Simulation summary

crystal; space group; system; method; remark; result
Ga1 O6 Ru1 Sr2; Fm-3m, No. 225; -; SevenNet-0 (machine-learned potential); not the ground state; bulk modulus B0 147 GPa
As3 Ga4 In3 P4; R3m, No. 160; -; PET-MAD-S 1.6 (machine-learned potential); -; formation energy from the elements -0.38 eV atom⁻¹
ordered Cd0.5Hg0.5Te; P3m1, No. 156; -; rev-vdW-DF2; -; cell volume per atom 36.7 A^3/atom
Bi2 Ge2 Se5; R3m, No. 160; -; LDA; -; formation energy from the elements -0.26 eV atom⁻¹
ordered In0.4Ga0.4Al0.2Sb; R3m, No. 160; -; PET-OMAD-S (machine-learned potential); without LO-TO splitting; top zone-centre optical mode 309 cm-1
As2 Ba1 Cu1 Sr1; Cmc21, No. 36; [001], [010] shear strain component = +3%; PBEsol; -; calculated electronic band gap 0.00 eV
Ag1 Ga1 Se1 Te1; I212121, No. 24; lattice parameters set to AgInSeTe values; r²SCANh; -; calculated direct band gap 0.976 eV
HfRu2P2; I4/mmm; -; r2SCAN; -; formation energy from the elements -0.85 eV atom⁻¹
Fe2 N1 Sc1 W1; P4/mmm, No. 123; -; r2SCAN; -; cell volume per atom 13.0 A^3/atom
RbKNaP; P63mc; -; SOGGA11; doubtful: it relaxed to a cell whose proportions differ from the given one's by over 8%; lowest ω_opt(Γ) (< 0 if imaginary) -56.31 cm-1
Mg4HgSe2Te3; Imm2; -; TASK; -; hole effective mass (harmonic mean over directions) 0.618 m0
C5 Sn3 Ti2; R3m, No. 160; -; PET-OMAD-S (machine-learned potential); -; "elastic stiffness coefficient c44 65.15 GPa; Poisson's ratio from the Hill-averaged bulk and shear moduli 0.300; polycrystalline longitudinal elastic wave velocity vl 6.250 km s⁻¹; transverse sound velocity vt of the polycrystalline aggregate 3.343 km s⁻¹; Debye temperature ΘD from the average sound velocity 455.2 K"